First-principles data

interstitial Si near the interface of Si4O5N2 on Si(001), Δz = 1.6 Å into Si from interface 1, 5 Si bonded in the +2 state, 4 Si in the -1 state by r2SCAN (remark: one site in one model; the defect moves or rebonds away from this site; the same calculation in HSE06 missed its lab check) → effective electron correlation energy, U_eff, of the defect in charge state 0 1.01 eV, effective electron correlation energy, U_eff, of the defect in charge state -1 0.34 eV
oxygen interstitial close to the amorphous Al2O3/amorphous In3GaZn2O8 interface, interface 2, 2.9 Å into a-Al2O3, bonds to 2 Al + 1 In (q = +2) and to 2 Al + 1 Zn (q = -2) by HSE06 (remark: one site in one model; the defect moves or rebonds away from this site; its depth differs with its charge; this method missed its lab check) → effective electron correlation energy, U_eff, of the defect in charge state 0 1.13 eV
O vacancy in the interfacial region between an amorphous Al2O3 film and the ZnO(11-20) substrate, depth 3.8 Å in ZnO from interface 1, 4 Zn nearest neighbours by TASK (remark: one site in one model; the same calculation in HSE06 missed its lab check) → effective electron correlation energy, U_eff, of the defect in charge state +1 -0.88 eV
Zr on Si's site near the interface of orthorhombic Hf0.5Zr0.5O2(100) on amorphous SiO2, 1.5 Å into the amorphous SiO2 from interface 1, at a site bonded to 4 O by TASK (remark: one site in one model; the same calculation in HSE06 missed its lab check) → effective electron correlation energy, U_eff, of the defect in charge state -1 0.49 eV
O_i defect in amorphous Ga-Zn oxide, cation ratio Ga:Zn = 1:1, at a site where it rests at charge 0 as a peroxide ion, with O bonded to Zn at 1.96 Å, Zn at 2.07 Å, and O bonded to Zn at 2.03 Å, Zn at 2.16 Å, Zn at 2.19 Å, Zn at 2.42 Å by DD-PBE0 (remark: a learned potential made the glass; not checked against measurements, and a related check on crystals missed; a single hole may be bound too weakly; one site in one model; may include the glass's own relaxation; a lower form of another sort isn't counted) → defect correlation energy U_eff -1.17 eV
Ga vacancy near the interface of Al2O3 on the Ga-terminated surface of GaAs(001), interface 1 (Al2O3 on the upper cation-terminated (001) face of GaAs), 0.8 Å into GaAs, bonded to 2 As + 2 O by r2SCAN (remark: one site in one model; includes a wider rearrangement of the stack; not converged with the cell's size; the same calculation in HSE06 missed its lab check) → effective electron correlation energy, U_eff, of the defect in charge state 0 -0.72 eV
oxygen interstitial close to the amorphous HfO2/amorphous Al2O3 interface, a-Al2O3, distance to interface 2 = 0.3 Å, q = 0: bonds to 2 Al + 1 Hf, q = -2: bonds to 2 Al + 1 Hf by TASK (remark: one site in one model; includes a wider rearrangement of the stack; the defect moves or rebonds away from this site; not converged with the cell's size; the same calculation in HSE06 missed its lab check) → effective electron correlation energy, U_eff, of the defect in charge state -1 -0.70 eV
Si vacancy near the interface between SiO2 and relaxed Si0.5Ge0.5(001), 0.8 Å into the Si0.5Ge0.5 from interface 2, at a site bonded to 1 Ge + 2 O + 1 Si by HISS (remark: one site in one model; the defect moves or rebonds away from this site; the same calculation in HSE06 missed its lab check) → effective electron correlation energy, U_eff, of the defect in charge state -1 0.55 eV
oxygen interstitial close to the amorphous HfO2/amorphous In2O3 interface, 1.1 Å into the amorphous In2O3 from interface 2, bonded to 2 In + 1 O at charge +2, bonded to 1 Hf + 3 In at charge -2 by TASK (remark: one site in one model; includes a wider rearrangement of the stack; the defect moves or rebonds away from this site; not converged with the cell's size; its depth differs with its charge; the same calculation in HSE06 missed its lab check) → effective electron correlation energy, U_eff, of the defect in charge state +1 -0.37 eV, effective electron correlation energy, U_eff, of the defect in charge state 0 0.53 eV
single Si vacancy in the near-interface region of Si2N2O on (001)-oriented Si, 9.0 Å into the Si from interface 2, at a site bonded to 4 Si by TASK (remark: one site in one model; the defect moves or rebonds away from this site; a broken-symmetry spin state; the same calculation in HSE06 missed its lab check) → effective electron correlation energy, U_eff, of the defect in charge state -1 0.39 eV
O at an interstitial site in amorphous In-Ga-Zn oxide (In:Ga:Zn = 2:1:3 at. ratio), at a site where it rests at charge 0 as a peroxide ion, with O bonded to Zn at 2.01 Å, Ga at 2.13 Å, Zn at 2.39 Å, and O bonded to Zn at 1.98 Å, Zn at 2.09 Å, In at 2.50 Å by DD-PBE0 (remark: a learned potential made the glass; not checked against measurements, and a related check on crystals missed; a single hole may be bound too weakly; one site in one model; includes a lasting rearrangement of the glass) → defect correlation energy U_eff -0.65 eV
O_i defect in amorphous In-Ga oxide, cation ratio In:Ga = 1:5, at a site where it relaxes in charge state 0 to a peroxide ion, with O–Ga bonds of 2.00 and 2.09 Å on one O and 1.87 and 1.99 Å on the other by DD-PBE0 (remark: a learned potential made the glass; not checked against measurements, and a related check on crystals missed; a single hole may be bound too weakly; one site in one model; includes a lasting rearrangement of the glass) → defect correlation energy U_eff -1.25 eV
Ga-site vacancy close to the Al2SiO5/GaN(0001) interface, 6.1 Å into GaN from interface 1, Ga-polarity (0001) face of GaN touching Al2SiO5, 4 bonds to N by TASK (remark: one site in one model; the same calculation in HSE06 missed its lab check) → effective electron correlation energy, U_eff, of the defect in charge state -1 0.44 eV, effective electron correlation energy, U_eff, of the defect in charge state -2 0.43 eV